First-principles data

- Ru1 Se4 W2 (No. 2): r2SCAN single-crystal elastic constant C45 0.3 GPa, single-crystal elastic constant C46 0.0 GPa, single-crystal elastic constant C56 -0.5 GPa
- Ni3 Rh3 Sc2 (No. 47): r2SCAN single-crystal elastic constant C44 103 GPa, single-crystal elastic constant C55 97.4 GPa, single-crystal elastic constant C66 110 GPa
- O7 S2 Sr2 (No. 8): r2SCAN single-crystal elastic constant C46 12.4 GPa
- C₁₀H₆N₆O₃ (No. 2): r2SCAN+rVV10 single-crystal elastic constant C45 1.0 GPa, single-crystal elastic constant C46 2.3 GPa, single-crystal elastic constant C56 1.4 GPa
- ScZr2Ni2 (C2/m): r2SCAN single-crystal elastic constant C46 11.4 GPa
- C4 O1 Ti5 (No. 12): r2SCAN single-crystal elastic constant C44 196 GPa, single-crystal elastic constant C55 192 GPa, single-crystal elastic constant C66 187 GPa, single-crystal elastic constant C15 1.2 GPa, single-crystal elastic constant C25 -6.0 GPa, single-crystal elastic constant C35 0.3 GPa
- Pt5Cu (Cmmm): r2SCAN single-crystal elastic constant C44 99.0 GPa, single-crystal elastic constant C55 108 GPa, single-crystal elastic constant C66 87.0 GPa
- B6 Ni20 Sn3 (No. 225): r2SCAN single-crystal elastic constant C11 329 GPa, single-crystal elastic constant C12 181 GPa, single-crystal elastic constant C44 87.5 GPa
- Co2 Ni5 (No. 15): r2SCAN single-crystal elastic constant C46 -0.4 GPa
- CrAsSe (Pca21): r2SCAN single-crystal elastic constant C44 53.4 GPa, single-crystal elastic constant C55 52.8 GPa, single-crystal elastic constant C66 53.4 GPa
- Nb2 Ni1 Zn1 (No. 123): r2SCAN single-crystal elastic constant C11 223 GPa, single-crystal elastic constant C12 166 GPa, single-crystal elastic constant C13 135 GPa, single-crystal elastic constant C33 249 GPa, single-crystal elastic constant C44 114 GPa, single-crystal elastic constant C66 17.2 GPa
- As1 In1 Se1 Sn1 (No. 156): r2SCAN+rVV10 single-crystal elastic constant C11 86.8 GPa, single-crystal elastic constant C12 23.4 GPa, single-crystal elastic constant C13 17.4 GPa, single-crystal elastic constant C33 27.5 GPa, single-crystal elastic constant C44 14.3 GPa, single-crystal elastic constant C14 -8.7 GPa